DFT results

Within LDA, Ba2Sn3PbO6 (P1) (remark: doubtful: it includes the strain energy of another functional's geometry) is found to have an alloy formation enthalpy from the C2/c parent compounds BaSn2O3 and BaPb2O3 of -2.994 meV per atom.